DFT results

r²SCAN predicts that Sn_Cu at the (211) twin boundary in θ-CuAl2 (1.36 solute atoms per nm²) (remark: may include another fault beside the boundary; a lower, rearranged form isn't counted) has a shortest Sn-Cu distance of 2.48 Å, a shortest Sn-Al distance of 2.74 Å and an expansion normal to the boundary, relative to the clean one of 0.15 Å.